Simulation summary

Calculations on PdSeO3 (#11) with r²SCAN+rVV10 yield a mean fractional phonon linewidth ⟨Γ/ω⟩ at T = 300 K from vdW-corrected r²SCAN of 0.9 %, a r2SCAN+rVV10 anisotropy ratio (max/min) of the lattice thermal conductivity at 300 K of 3.4, a phonon mean free path at 50% cumulative lattice thermal conductivity at 300 K (BTE, r2SCAN) of 37.8 nm, an isotopically pure average lattice thermal conductivity at 300 K (r2SCAN, BTE) of 8.62 W/(m·K), a 4ph scattering rate Γ_4ph normalised by the total rate for heat-carrying modes at 300 K (BTE with r2SCAN force constants) of 8 % and a κ_lat along the highest-conductivity axis (T = 300 K, r2SCAN+rVV10) of 11.4 W/(m·K).
With r²SCAN+D4, we obtain for NbS2Cl2 (#12) a mean fractional phonon linewidth ⟨Γ/ω⟩ at T = 300 K from vdW-corrected r²SCAN of 1.0 %, a r2SCAN+rVV10 anisotropy ratio (max/min) of the lattice thermal conductivity at 300 K of 14.6, a phonon mean free path at 50% cumulative lattice thermal conductivity at 300 K (BTE, r2SCAN) of 54.1 nm, an isotopically pure average lattice thermal conductivity at 300 K (r2SCAN, BTE) of 6.93 W/(m·K), a κ_lat along the highest-conductivity axis (T = 300 K, r2SCAN+rVV10) of 12.0 W/(m·K) and a 4ph scattering rate Γ_4ph normalised by the total rate for heat-carrying modes at 300 K (BTE with r2SCAN force constants) of 6 %.